Relaxed structures from a DFT study of Si on Al's site next to interstitial O in Al2O3 (R-3c)

They can include metastable forms, forms that only their symmetry keeps from distorting, and reference structures, such as a clean host or a free molecule. Many lattices were held, and may come from another functional. Learned potentials proposed many of the starting structures, and made any amorphous part.

A supercell with the defect (75 Al, 115 O and 1 Si atoms, net moment 1 μB), relaxed in HSE06:
191
Lattice="4.7596 10.9917 -4.3321 7.1393 -9.6178 -4.3321 -11.8989 -1.374 -4.3321" pbc="T T T"
Al -0.002 -0.011 -11.069
Al 0.027 -2.769 -10.604
Al -2.391 1.365 -10.579
Al 2.378 1.364 -10.585
O -2.918 -3.011 -10.006
O -3.079 -5.391 -9.809
O -0.907 -4.178 -9.817
O -0.726 -1.29 -9.768
O -3.104 2.866 -9.752
O 1.656 -2.861 -9.746
O 4.036 -1.263 -9.733
O -3.317 -0.008 -9.729
O 1.451 -0.011 -9.748
O 6.223 0.002 -9.727
O -0.736 1.246 -9.742
O 4.024 1.258 -9.744
O 1.649 2.85 -9.748
O -0.919 4.114 -9.749
O -3.104 5.386 -9.75
Al -2.369 -1.429 -8.964
Al -4.755 -5.517 -8.893
Al 0.016 -5.518 -8.912
Al 2.384 -1.372 -8.899
Al 7.144 -1.373 -8.868
Al 0 2.74 -8.907
Al 4.752 2.748 -8.908
Al -4.751 2.769 -8.902
Al -2.375 6.874 -8.907
O -3.999 -2.139 -8.464
Al -4.764 -8.267 -8.419
Al -2.376 -4.142 -8.422
Al 2.384 -4.117 -8.419
Al -4.776 0.032 -8.397
Al -0.012 -0.005 -8.416
Al 4.771 -0.004 -8.413
Al 9.509 -0.012 -8.426
Al -2.375 4.126 -8.424
Al 2.375 4.125 -8.428
Al -4.759 8.237 -8.424
O -3.84 -9.636 -7.578
O -6.413 -8.371 -7.577
O -1.654 -8.363 -7.581
O -4.026 -6.799 -7.595
O 0.73 -6.757 -7.585
O -6.221 -5.507 -7.586
O -1.454 -5.507 -7.599
O 3.307 -5.485 -7.571
O -4.003 -4.353 -7.564
O 0.717 -4.229 -7.597
O 5.507 -4.228 -7.573
O 7.988 -2.707 -7.602
O -6.434 -2.622 -7.565
O -1.666 -2.636 -7.609
O 3.114 -2.633 -7.575
O 10.425 -1.478 -7.611
O 0.916 -1.376 -7.583
O 5.72 -1.39 -7.574
O -6.455 -0.092 -7.592
O -1.672 -0.126 -7.579
O 3.113 -0.112 -7.575
O 0.725 1.48 -7.586
O 5.473 1.515 -7.604
O 10.241 1.461 -7.57
O -4.028 1.557 -7.586
O -1.456 2.748 -7.581
O 8.057 2.747 -7.576
O -6.228 2.769 -7.574
O 3.292 2.76 -7.579
O -4.026 4.036 -7.586
O 0.725 4.008 -7.585
O 5.479 4.024 -7.58
O -6.393 5.607 -7.594
O -1.647 5.606 -7.577
O 3.108 5.614 -7.591
O -3.837 6.873 -7.578
O 0.92 6.876 -7.59
O -6.43 8.112 -7.587
O -1.655 8.115 -7.552
O -4.033 9.72 -7.576
O 7.877 -0.123 -7.544
O -4.023 -0.914 -7.028
Si 9.536 -2.791 -6.785
Al -4.716 -2.72 -6.838
Al 4.757 5.508 -6.753
Al -7.139 -6.876 -6.74
Al -2.384 -6.881 -6.742
Al 2.379 -6.863 -6.73
Al -0.014 -2.744 -6.745
Al 4.782 -2.736 -6.734
Al -7.135 1.379 -6.735
Al -2.386 1.387 -6.722
Al 2.375 1.376 -6.741
Al 7.108 1.395 -6.739
Al -4.742 5.501 -6.738
Al 0.004 5.499 -6.748
Al -2.377 9.615 -6.73
Al -4.761 -5.499 -6.25
Al -0.003 -5.495 -6.263
Al 4.762 -5.489 -6.251
Al 2.381 -1.376 -6.254
Al -9.52 2.703 -6.257
Al -4.75 2.758 -6.257
Al -0.007 2.75 -6.263
Al 4.752 2.761 -6.255
Al 2.375 6.874 -6.272
Al 7.148 6.872 -6.265
Al 2.374 -9.611 -6.249
Al -7.136 -1.377 -6.237
Al -2.386 -1.313 -6.198
Al -2.366 6.876 -6.25
Al 7.165 -1.288 -6.096
O 6.27 0.217 -5.514
O 4.026 -9.734 -5.401
O 1.649 -8.119 -5.404
O 6.406 -8.138 -5.405
O -0.924 -6.87 -5.423
O 3.839 -6.862 -5.404
O -3.106 -5.622 -5.412
O 1.65 -5.597 -5.42
O 6.419 -5.611 -5.417
O -5.489 -4.013 -5.423
O -0.737 -4.005 -5.428
O 4.045 -4 -5.412
O -8.078 -2.752 -5.412
O -3.303 -2.747 -5.442
O 1.453 -2.748 -5.42
O 6.252 -2.735 -5.399
O -10.257 -1.492 -5.407
O -0.729 -1.479 -5.411
O 4.032 -1.485 -5.411
O -7.878 0.117 -5.412
O 1.646 0.11 -5.415
O -10.444 1.356 -5.417
O -5.676 1.374 -5.414
O -0.908 1.387 -5.41
O 3.804 1.4 -5.414
O -7.869 2.629 -5.422
O 1.637 2.635 -5.421
O -3.104 2.663 -5.407
O 6.407 2.676 -5.413
O -5.476 4.237 -5.413
O -0.725 4.237 -5.414
O 4.022 4.249 -5.401
O -3.294 5.507 -5.407
O 1.468 5.483 -5.436
O 6.218 5.506 -5.421
O -0.71 6.755 -5.395
O 4.034 6.756 -5.431
O 1.647 8.354 -5.408
O 6.412 8.351 -5.423
O 3.832 9.604 -5.398
O -5.576 -1.497 -5.296
O -3.048 0.176 -5.296
Al 4.751 -8.246 -4.564
Al -2.391 -4.118 -4.586
Al 2.384 -4.115 -4.578
Al -9.518 -0.012 -4.565
Al -4.759 -0.005 -4.564
Al 0.001 0.01 -4.565
Al 4.723 0.026 -4.569
Al -2.376 4.134 -4.569
Al 2.363 4.107 -4.602
Al 4.773 8.229 -4.598
Al 2.373 -6.866 -4.088
Al -4.783 -2.742 -4.115
Al -0.001 -2.744 -4.095
Al 4.763 -2.739 -4.079
Al -7.139 1.363 -4.085
Al -2.378 1.391 -4.056
Al 2.369 1.381 -4.092
Al 0.01 5.479 -4.105
Al 4.781 5.504 -4.111
O 3.107 -5.381 -3.251
O 0.922 -4.116 -3.258
O -1.655 -2.853 -3.254
O 3.106 -2.858 -3.251
O 3.106 2.892 -3.255
O 0.935 4.111 -3.257
O -4.031 -1.262 -3.24
O 0.726 -1.263 -3.245
O -6.222 0.015 -3.218
O -1.444 0.007 -3.218
O 3.282 0.01 -3.247
O -4.035 1.276 -3.219
O 0.73 1.266 -3.243
O -1.647 2.87 -3.237
O 3.099 5.456 -3.236
Al -2.389 -1.371 -2.405
Al 2.378 -1.371 -2.407
Al -0.001 2.744 -2.402
Al -0.005 -0.007 -1.916
